Computed values

compound; symmetry; functional; bulk modulus B [GPa]; lab value
Sr2TiHfO6; No. 38; MACE-MPA-0 (machine-learned potential); 134; -
Ba2YbSbO6; No. 225; MACE-MPA-0+D3(BJ) (machine-learned potential); 99; -
Cd2ZnO3; Imm2; SevenNet-0+D3(BJ) (machine-learned potential); 111; -
Ta2NbC3; No. 12; PET-OMat-S (machine-learned potential); 306; -
elpasolite cesium sodium indium chloride; -; vdW-DF2; 23; -
In2GaAlO6; No. 146; SevenNet-l3i5 (machine-learned potential); 182; -
LaAsIn2O6; No. 164; MACE-MPA-0+D3(BJ) (machine-learned potential); 119; -
Lu2FeCoC2; No. 47; PET-OMat-S (machine-learned potential); 140; -
β-quartz silica; -; MACE-MPA-0 (machine-learned potential); 140; bulk modulus 54 GPa (high quartz, high-temperature phase)
V2WN3; No. 190; PET-OMAD-S (machine-learned potential); 335; -
Sc2AlN3; No. 164; GGA-PBE; 211; -
dhcp Al; P63/mmc; r2SCAN+D3(BJ); 96; Al (Fm-3m): bulk modulus 75 GPa (adiabatic)